Computed values

When a (1 0 0)-oriented surface of tetragonal AgBGeO4 (space group I-4) (thickness t = 4.9 Å) is calculated with HLE17, the electron affinity is 3.83 eV.

When a slab model of the (110) surface of CaSnO3 (~12 Å thick, indexed on the ordered crystal's axes, outermost Ca replaced by Sr) is calculated with HSE06 (remark: doubtful: the cells may differ in a second way, such as a distortion that only some of them made, so their differences needn't come from the stated change), the electron affinity is 2.74 eV.

When Se incorporated on the Te sublattice (site 2 of 3) in a sheet of ordered MoS0.5Te1.5 (1-in-18 replacement) is calculated with HSE06 (remark: doubtful), the electron affinity is 4.08 eV.

We ran HISS+SOC on a two-dimensional structure of rhombohedral Li2SeI6 (space group R-3) (3-layer) and found that its electron affinity is 4.53 eV.